We ran HSE06 on a substitutional Pt impurity at the Zn site in ZnO (spin-polarized, total moment 1 μB at charge state +1 and 0 μB at charge state 0) (remark: the spin is unsure; such energies were too low in their lab check) and found that its vertical absorption energy for exciting an electron from the defect at charge 0 to the conduction band is 1.77 eV and its photon energy of vertical emission on hole capture at charge 0, if radiative is 0.78 eV. When a C atom (in C5H7O2; bonded to H and 2 C) of reacted acetylacetone (enol) (split into C5H7O2 (on Al) and H (on O)) on bare amorphous Al2O3 (coverage 0.90 per nm²) is calculated with r²SCAN ΔSCF on r²SCAN+rVV10 geometries (remark: one small patch, and a learned potential made the glass; other products may be lower), the EB(C 1s) (adsorbate-free surface E_vac = 0, calibrated to one experimental line) is 290.55 eV.